* Ba2BiSbO2Te3 (Cm): MACE-MPA-0 (machine-learned potential) atomic volume 31 A^3/atom